[hybrid DFT (HSE06)] monoclinic HfO2, La–La complex (La(Hf)–La(Hf)) (remark: the host may rearrange around La_Hf–La_Hf(+1); a lower state of La_Hf–La_Hf(+1) may be missing): net spin moment at charge +1 = 1 Bohr magnetons
[hybrid DFT (HSE06)] 4H-SiC, C–Ti complex (C(i)–Ti(Si)): net spin moment at charge +2 = 0 Bohr magnetons, net spin moment at charge 0 = 0 Bohr magnetons, net spin moment at charge -1 = 1 Bohr magnetons, net spin moment at charge -2 = 0 Bohr magnetons
[hybrid DFT (HSE06)] low quartz (SiO2), Li–Zr complex (Li(i)–Zr(Si)): net spin moment at charge +1 = 0 Bohr magnetons, net spin moment at charge 0 = 1 Bohr magnetons
[hybrid DFT (HSE06)] monoclinic Ga2O3, Ti–N complex (Ti(Ga)–N(O)): net spin moment at charge +2 = 0 Bohr magnetons, net spin moment at charge +1 = 1 Bohr magnetons, net spin moment at charge 0 = 0 Bohr magnetons
[hybrid DFT (HSE06)] 2H-AlN, Li–Ga complex (Li(Al)–Ga(Al)): net spin moment at charge 0 = 2 Bohr magnetons, net spin moment at charge -1 = 1 Bohr magnetons, net spin moment at charge -2 = 0 Bohr magnetons
[hybrid DFT (HSE06)] monoclinic ZrO2, Si on the Zr site: net spin moment at charge +1 = 1 Bohr magnetons, net spin moment at charge 0 = 0 Bohr magnetons, net spin moment at charge -1 = 1 Bohr magnetons
[hybrid DFT (HSE06)] zincite (ZnO), vacancy–N complex (V(Zn)–N(O)) (remark: N_O–v_Zn(+3) can rearrange into a lower defect; N_O–v_Zn can rearrange into a lower defect): net spin moment at charge +3 = 0 Bohr magnetons
[hybrid DFT (HSE06)] bixbyite In2O3 [Ia-3], Mo on In's site next to Sn on In's site: net spin moment at charge +4 = 0 Bohr magnetons, net spin moment at charge +3 = 1 Bohr magnetons, net spin moment at charge +2 = 2 Bohr magnetons
[hybrid DFT (HSE06)] indium gallium zinc oxide (InGaZnO4) [No. 10], vacancy–Zn complex (V(Ga)–Zn(Ga)), ordered alloy structure (remark: the host may rearrange around Zn_Ga–v_Ga(-1)): net spin moment at charge -1 = 1 Bohr magnetons
[hybrid DFT (HSE06)] alpha-Al2O3 [No. 167], Zn–C complex (Zn(Al)–C(Al)) (remark: another spin is within 0.1 eV): net spin moment at charge +3 = 1 Bohr magnetons
[hybrid DFT (HSE06)] c-Si, C–Zn complex (C(i)–Zn(Si)) (remark: Zn_Si–C_i(0) can rearrange into a lower defect; Zn_Si–C_i(0) has rearranged away from the named sites; the host may rearrange around Zn_Si–C_i(0); Zn_Si–C_i can rearrange into a lower defect): net spin moment at charge 0 = 0 Bohr magnetons
[hybrid DFT (HSE06)] zinc-blende GaAs [F-43m], Be on Ga's site next to a vacancy of Ga (remark: Be_Ga–v_Ga can rearrange into a lower defect; another spin is within 0.1 eV): net spin moment at charge -1 = 3 Bohr magnetons
[hybrid DFT (HSE06)] beta-Si3N4, Si–P complex (Si(N)–P(Si)) (remark: some electrons of P_Si–Si_N(-3) may be the host's own; P_Si–Si_N can rearrange into a lower defect): net spin moment at charge -3 = 1 Bohr magnetons
[hybrid DFT (HSE06)] wurtzite GaN [No. 186], vacancy–Ca complex (V(Ga)–Ca(Ga)) (remark: Ca_Ga–v_Ga(+2) can rearrange into a lower defect; the host may rearrange around Ca_Ga–v_Ga(+2); Ca_Ga–v_Ga can rearrange into a lower defect): net spin moment at charge +2 = 2 Bohr magnetons
[hybrid DFT (HSE06)] HfSiO4 [I41/amd], B on Si's site next to Y on Hf's site: net spin moment at charge 0 = 0 Bohr magnetons, net spin moment at charge -1 = 1 Bohr magnetons, net spin moment at charge -2 = 0 Bohr magnetons
[hybrid DFT (HSE06)] diamond-cubic Ge [No. 227], Li–B complex (Li(i)–B(Ge)): net spin moment at charge 0 = 0 Bohr magnetons
[hybrid DFT (HSE06)] anatase TiO2 [No. 141], H–Al complex (H(i)–Al(Ti)): net spin moment at charge +1 = 1 Bohr magnetons, net spin moment at charge 0 = 0 Bohr magnetons